transition-state theory on ωB97M(2)//PBE0-D3(BJ) run on gas-phase reaction Sr(C5Me5)2 + HF → Sr(C5Me5)F + C5Me5H (remark: not checked against measurements; the saddle lies below the separated products; the reactants first form a complex; the barrier from the reactants' complex may be much higher) finished: log10(k′/s⁻¹), with k′ the pseudo-first-order rate constant at 100 Pa co-reactant and 300 °C = 6.7
transition-state theory on ωB97M-V//PBE0-D3(BJ) run on gas-phase reaction La(Me-amd)3 + H2O → La(OH)(Me-amd)2 + HMe-amd, Me-amd: N,N'-dimethylacetamidinato (remark: not checked against measurements; the saddle lies below the separated products; the reactants first form a complex; the barrier from the reactants' complex may be much higher) finished: log10(k′/s⁻¹), with k′ the pseudo-first-order rate constant at 100 Pa co-reactant and 400 °C = 6.3
transition-state theory on PBE0-D3(BJ) run on gas-phase reaction Al(iPr-amd)3 + H2O → Al(OH)(iPr-amd)2 + HiPr-amd, iPr-amd: N,N'-diisopropylacetamidinato (remark: not checked against measurements; the barrier from the reactants' complex may be much higher) finished: log10(k′/s⁻¹), with k′ the pseudo-first-order rate constant at 100 Pa co-reactant and 300 °C = -2.2, log10(k′/s⁻¹), with k′ the pseudo-first-order rate constant at 100 Pa co-reactant and 400 °C = -1.6
transition-state theory on r2SCAN-D4//ωB97M-V run on gas-phase reaction MoOBr4 + NH3 → MoOBr3(NH2) + HBr (remark: not checked against measurements; the saddle lies below the separated products; the program warned about an electronic state; the barrier from the reactants' complex may be much higher) finished: log10(k′/s⁻¹), with k′ the pseudo-first-order rate constant at 100 Pa co-reactant and 200 °C = -0.8, log10(k′/s⁻¹), with k′ the pseudo-first-order rate constant at 100 Pa co-reactant and 300 °C = -0.3, log10(k′/s⁻¹), with k′ the pseudo-first-order rate constant at 100 Pa co-reactant and 400 °C = 0.1